Computed values

SevenNet-0 (machine-learned potential) gives Lu₂Sc₂Cu₄O₄SeS₃ (space group I4mm) (remark: doubtful: the cell and its end members may not have kept one structure) an enthalpy of mixing ΔH_mix from the P4mm end members LuScCu₂O₂Se₂ and LuScCu₂O₂S₂ of 2.078 meV atom⁻¹.